Simulation summary

At the HSE06 ΔSCF level, an O atom (bonded to 2 Si at 1.62 Å with an angle of 124°; 3.3 Å from the defect's centre; 2.2 Å into the amorphous SiO2 from the interface) at a Ge dangling bond (backed by two Si and one Ge) with added F (charge 0; 0.6 Å into the Si0.25Ge0.75 from the interface) in a stack of SiO2/relaxed Si0.25Ge0.75(001) (remark: atoms' shifts narrowly missed their lab check; one small model of the interface; the alloy is an ordered stand-in) shows a ΔBE(O 1s) vs. the interior mean of defect-free amorphous SiO2 of -0.55 eV.
According to PBEsol ΔSCF on r²SCAN geometries, an O atom (bonded to 3 Hf at 2.01 to 2.22 Å; 2.5 Å from the defect's centre; 4.9 Å into the monoclinic HfO2(001) from the electrode's outer plane) at F on O's site (2.7 Å into the monoclinic HfO2(001) from the electrode's outer plane) in a stack of monoclinic HfO2(001) between Ti3AlC(001) electrodes (remark: atoms' shifts narrowly missed their lab check; one small model of the interface; atoms move off their sites; the stack's own moments are left out) has an O 1s core-level shift relative to the same atom in the defect-free structure of -0.29 eV, an initial-state component of the O 1s CLS vs. the same atom in the defect-free cell of -0.44 eV and a core-hole screening contribution to the O 1s shift with respect to the same atom in the absence of the defect of 0.15 eV.
According to PBEsol ΔSCF on HSE06 geometries, an O atom (bonded to 4 Hf at 2.05 to 2.80 Å; 3.6 Å from the defect's centre; 3.4 Å into the amorphous HfO2 from the interface) at an O vacancy with added 2 F (charge 0; 0.2 Å into the amorphous HfO2 from the interface) in a stack of bilayer of a-HfO2 on top of a-InGa3Zn2O8 (remark: atoms' shifts narrowly missed their lab check; one small model of the interface; includes a wider rearrangement of the stack; a lower structure may be missing) has an O 1s core-level shift relative to the same atom in the defect-free structure of -0.47 eV, an initial-state component of the O 1s CLS vs. the same atom in the defect-free cell of -0.41 eV and a core-hole screening contribution to the O 1s shift with respect to the same atom in the absence of the defect of -0.06 eV.
At the LAK ΔSCF on r²SCAN geometries level, an O atom (neighbours Ga at 1.87 Å (which has 4 O), Ga at 1.88 Å (4 O), Zn at 2.00 Å (4 O); 3.69 Å from the defect) at interstitial H (charge -1; as H on metal; nearest metals Zn at 1.7 Å, Ga at 1.9 Å, Ga at 2.8 Å, In at 2.8 Å and Zn at 2.9 Å) in amorphous In-Ga-Zn oxide (In:Ga:Zn = 1:3:6) (remark: not checked against measurements; a learned potential made the glass; usually not the lowest form at this charge; without the cell's charged background, about 0.2 eV higher per unit of positive charge) shows an O 1s core-level binding energy shift relative to the O average in the defect-free film of -0.16 eV.
According to r²SCAN ΔSCF on HSE06 geometries, an added O atom (bonded to 2 Si at 1.60 to 1.64 Å with an angle of 141°; 0.1 Å into the amorphous SiO2 from the interface) at an N dangling bond (backed by two Si) with O in place of the N (charge 0; 0.1 Å into the amorphous SiO2 from the interface) in a stack of nitrided SiO2 on Si0.75Ge0.25(110) pseudomorphically strained to Si (remark: atoms' shifts narrowly missed their lab check; one small model of the interface) has a ΔBE(O 1s) vs. the interior mean of defect-free amorphous SiO2 of -1.07 eV.
According to r²SCAN ΔSCF on r²SCAN+rVV10 geometries, an O atom (in C7H9O2Si; bonded to C and Si; accepting an H bond from O) of the adsorbed product of the step O-SiPh(OMe)2* + H2O → O-SiPh(OH)(OMe)* + MeOH (earlier: SiPh(OMe)3 binds at O-H and loses OMe as MeOH) on α-cristobalite SiO2(101) surface with 4.9 single silanol groups per nm² (adsorbed at a surface density of 0.61 × 10¹⁴ per cm²) (remark: not checked against measurements; the product may have lower forms) has a core-level O 1s binding-energy shift (relative to O bonded to C and Si in gaseous SiPh(OMe)3) of 0.21 eV.
According to LAK ΔSCF on r²SCAN geometries, an O atom (neighbours Ga at 1.85 Å (which has 4 O), Ga at 1.92 Å (4 O), In at 2.10 Å (6 O); 2.37 Å from the defect) at interstitial H (charge -1; as H on metal; nearest metals Ga at 1.7 Å, Zn at 1.8 Å, Zn at 2.3 Å, Ga at 2.4 Å and Ga at 3.5 Å) in amorphous phase of In-Ga-Zn-O with 1:1:2 cation stoichiometry (remark: not checked against measurements; a learned potential made the glass; usually not the lowest form at this charge; without the cell's charged background, about 0.2 eV higher per unit of positive charge) has an O 1s core-level binding energy shift relative to the O average in the defect-free film of -0.14 eV.
At the LAK ΔSCF on r²SCAN geometries level, an O atom (neighbours Ga at 1.81 Å (which has 4 O), Ga at 1.88 Å (4 O), Ga at 1.88 Å (5 O)) in amorphous oxide of Ga and Zn in the atomic ratio 5:1 (quenched, defect-free, sample ID 5) (remark: not checked against measurements; a learned potential made the glass) shows an O 1s core-level binding energy shift relative to the O average in the defect-free film of 0.16 eV.
At the LAK ΔSCF on r²SCAN geometries level, a random atom in amorphous In-Ga-Zn oxide (In:Ga:Zn = 3:2:1) (defect-free) (remark: not checked against measurements; a learned potential made the glass) shows an O 1s XPS binding-energy shift from the element's mean in the defect-free film (64-site average) of -0.05 eV, a ΔBE(O 1s) relative to the O mean in the defect-free film (min of 64 sites) of -0.92 eV, a highest of 64 site-resolved oxygen 1s binding-energy shifts, with the oxygen mean in the defect-free film taken as zero of 0.67 eV, a site-to-site variation (1σ) in the O 1s core-level shift across 64 sites of 0.36 eV, a mean core-level binding-energy shift ΔE_B of O 1s (16 sites bonded to 2 In and 1 Ga, zero at the O average of the defect-free film) of -0.06 eV and a mean core-level binding-energy shift ΔE_B of O 1s (6 sites bonded to 2 In and 2 Ga, zero at the O average of the defect-free film) of 0.32 eV.
At the r²SCAN ΔSCF level, an O atom (neighbours Ga at 1.80 Å (which has 4 O), Ga at 1.89 Å (5 O), Zn at 1.99 Å (5 O); 2.7 Å from the defect) at interstitial H (charge -1; as H on metal; nearest metals Ga at 1.6 Å, Ga at 2.5 Å, Zn at 2.7 Å, Ga at 2.8 Å and Zn at 3.0 Å) in amorphous oxide of Ga and Zn in the atomic ratio 1:1 (remark: not checked against measurements; a learned potential made the glass; usually not the lowest form at this charge; includes a lasting rearrangement of the glass; without the cell's charged background, about 0.2 eV higher per unit of positive charge) shows an O 1s core-level binding energy shift relative to the O average in the defect-free film of -0.71 eV.
At the HSE06 ΔSCF on r²SCAN geometries level, an O atom (of a hydroxyl; neighbours Ga at 1.88 Å (which has 5 O), Zn at 2.09 Å (5 O); H at 0.966 Å; 0.97 Å from the defect) at interstitial H (charge -1; as a hydroxyl; nearest metals Ga at 2.4 Å, Zn at 2.7 Å, Ga at 2.7 Å, Ga at 3.0 Å and Zn at 3.1 Å) in amorphous Ga-Zn oxide (Ga:Zn = 2:1) (remark: a learned potential made the glass; metals trap two of the electrons; without the cell's charged background, about 0.2 eV higher per unit of positive charge) shows an O 1s core-level binding energy shift relative to the O average in the defect-free film of 0.68 eV.
According to HSE06 ΔSCF on r²SCAN geometries, the Ba_Hf–Zr_Hf complex in m-HfO2 (charge -2, atom: O with 1 Zr at 1.93 Å, 1 Hf at 2.05 Å and 1 Ba at 2.40 Å, 1.9 Å from the defect) (remark: such values missed their lab check) has an O 1s XPS chemical shift vs. the equivalent site in the defect-free crystal of -1.07 eV and a ΔE_B(O 1s) relative to the perfect-crystal O site average of -1.33 eV.
At the HSE06 ΔSCF level, an O atom (bonded to 3 Hf at 1.99 to 2.27 Å; 3.3 Å from the defect's centre; 4.3 Å into the amorphous Hf0.5Zr0.5O2 from the interface) at interstitial H (charge -2; spin moment 1 μB; 4.5 Å into the amorphous Hf0.5Zr0.5O2 from the interface) in a stack of bilayer of a-Hf0.5Zr0.5O2 on top of a-SiO2 (remark: atoms' shifts narrowly missed their lab check; one small model of the interface; the mean of any spin-split line; includes a wider rearrangement of the stack) shows an O 1s core-level shift relative to the same atom in the defect-free structure of -0.35 eV.
At the r²SCAN ΔSCF level, an O atom (neighbours Zn at 1.91 Å (which has 4 O), Zn at 1.92 Å (4 O), Zn at 1.95 Å (4 O), Zn at 2.49 Å (5 O); 2.72 Å from the defect) at interstitial H (charge -1; as H on metal; nearest metals Zn at 1.6 Å, Zn at 1.9 Å, Zn at 2.1 Å, Zn at 3.0 Å and Zn at 3.1 Å) in amorphous In-Zn oxide (In:Zn = 1:5) (remark: not checked against measurements; a learned potential made the glass; usually not the lowest form at this charge; without the cell's charged background, about 0.2 eV higher per unit of positive charge) shows an O 1s core-level binding energy shift relative to the O average in the defect-free film of -0.64 eV.
According to r²SCAN ΔSCF, an O atom (bonded to 2 Si at 1.61 to 1.66 Å with an angle of 138°; 2.4 Å from the defect's centre; 3.7 Å into the amorphous SiO2 from the electrode's outer plane) at an O vacancy (1.9 Å into the amorphous SiO2 from the electrode's outer plane) in a stack of TiN(001)/a-SiO2/TiN(001) (+1.7 O/nm²) (remark: atoms' shifts narrowly missed their lab check; one small model of the interface; the shift's zero is unsure by a few tenths of an eV) has a ΔBE(O 1s) vs. the defect-free a-SiO2 average at 3–5.5 Å from the metal of -0.99 eV.
At the LAK ΔSCF on r²SCAN geometries level, an O atom (bonded to 3 Al at 1.78 to 1.92 Å; 2.5 Å from the defect's centre; 3.7 Å into the amorphous Al2O3 from the electrode's outer plane) at an O vacancy (1.4 Å outside the electrode's outer plane) in a stack of amorphous Al2O3 sandwiched between W(110) electrodes with 6.2 additional O atoms/nm² (remark: atoms' shifts narrowly missed their lab check; one small model of the interface; the stack has a lower, rebuilt form; the shift's zero is unsure by a few tenths of an eV) shows a ΔBE(O 1s) vs. the defect-free a-Al2O3 average at 3–5.5 Å from the metal of -0.04 eV.
At the HSE06 ΔSCF on r²SCAN geometries level, an O atom (neighbours Zn at 1.89 Å (which has 3 O), Ga at 1.94 Å (5 O), Zn at 2.09 Å (4 O), In at 2.17 Å (6 O); 2.84 Å from the defect) at an O vacancy holding one H (charge +1; as H on metal; the missing O was bonded to 3 In and 1 Zn; nearest metals In at 2.2 Å, In at 2.3 Å, Zn at 2.5 Å, In at 2.6 Å and Ga at 3.3 Å) in amorphous In-Ga-Zn oxide (In:Ga:Zn = 4:1:1) (remark: not checked against measurements; a learned potential made the glass; without the cell's charged background, about 0.2 eV higher per unit of positive charge) shows an O 1s core-level binding energy shift relative to the O average in the defect-free film of 0.58 eV.
According to HSE06 ΔSCF on r²SCAN geometries, an O atom (neighbours Zn at 1.95 Å (which has 4 O), Zn at 1.97 Å (4 O), In at 2.17 Å (5 O), In at 2.48 Å (6 O)) in amorphous oxide of In and Zn in the atomic ratio 1:2 (quenched, defect-free, sample ID 6) (remark: not checked against measurements; a learned potential made the glass) has an O 1s core-level binding energy shift relative to the O average in the defect-free film of -0.31 eV.
According to HSE06 ΔSCF, an O atom (bonded to 2 Si at 1.61 Å with an angle of 146°; 2.5 Å into the amorphous SiO2 from the Si0.5Ge0.5/SiO2 interface at the channel's upper face) in a stack of HfO2/SiO2 on Si0.5Ge0.5(001) strained to Si (remark: atoms' shifts narrowly missed their lab check; one small model of the interface; the alloy is an ordered stand-in) has an O 1s binding energy shift with respect to the average peak position within the amorphous SiO2 on the upper surface of the channel of -0.04 eV.
At the r²SCAN ΔSCF level, an O atom (bonded to 1 Hf at 1.97 Å and 2 Mo at 1.98 to 2.08 Å; 3.0 Å from the defect's centre; 1.3 Å outside the electrode's outer plane) at interstitial O (3.8 Å into the monoclinic HfO2(010) from the electrode's outer plane) in a stack of monoclinic HfO2(010) between Mo(110) electrodes with 5.6 more O per nm² (remark: atoms' shifts narrowly missed their lab check; one small model of the interface; includes a wider rearrangement of the stack; atoms move off their sites; the shift's zero is unsure by a few tenths of an eV) shows a binding-energy shift of the O 1s photoelectron line from its mean position in defect-free m-HfO2(010) at 3–5.5 Å from the metal of -0.64 eV.
According to HSE06 ΔSCF on r²SCAN geometries, an O atom (of a hydroxyl; neighbours In at 2.14 Å (which has 5 O), In at 2.15 Å (6 O); H at 1.000 Å; 1.0 Å from the defect) at interstitial H (charge -1; as a hydroxyl; nearest metals In at 2.6 Å, In at 2.7 Å, In at 2.7 Å, In at 3.0 Å and In at 3.1 Å) in amorphous oxide of In and Zn in the atomic ratio 5:1 (remark: a learned potential made the glass; it may ionize in a larger cell; metals trap two of the electrons, and in HSE06 such forms are almost never as stable as charge +1; includes a lasting rearrangement of the glass; without the cell's charged background, about 0.2 eV higher per unit of positive charge) has an O 1s core-level binding energy shift relative to the O average in the defect-free film of 0.21 eV.
At the r²SCAN ΔSCF level, an O atom (neighbours Zn at 1.94 Å (which has 4 O), Zn at 2.01 Å (4 O), Zn at 2.06 Å (4 O), In at 2.17 Å (6 O)) in amorphous phase of In-Ga-Zn-O with 1:3:2 cation stoichiometry (quenched, defect-free, sample ID 8) (remark: not checked against measurements; a learned potential made the glass) shows an O 1s core-level binding energy shift relative to the O average in the defect-free film of -0.42 eV.
At the HSE06 ΔSCF on r²SCAN+rVV10 geometries level, an O atom (in C5MoO5; bonded to C; one of 3 alike) of reacted Mo(CO)6 (split into C5MoO5 (on N and Si) and CO (on N and Si)) on pristine (0001) facet of β-phase Si3N4 (adsorbed at a surface density of 0.67 × 10¹⁴ per cm²) (remark: not checked against measurements; the surface is metastable, as it has a lower form; other products may be lower) shows a ΔE_B(O 1s) vs. O bonded to C in gas-phase molybdenum hexacarbonyl of -1.38 eV.
At the PBEsol ΔSCF on HSE06 geometries level, an O atom (bonded to 3 Al at 1.76 to 1.89 Å; 2.3 Å from the defect's centre; 1.9 Å into the amorphous Al2O3 from the interface) at an O vacancy (charge 0; 0.1 Å into the amorphous Al2O3 from the interface) in a stack of bilayer of a-HfO2 on top of a-Al2O3 (remark: atoms' shifts narrowly missed their lab check; one small model of the interface; a lower structure may be missing) shows an O 1s core-level shift relative to the same atom in the defect-free structure of -0.36 eV, an initial-state component of the O 1s CLS vs. the same atom in the defect-free cell of -0.02 eV and a core-hole screening contribution to the O 1s shift with respect to the same atom in the absence of the defect of -0.34 eV.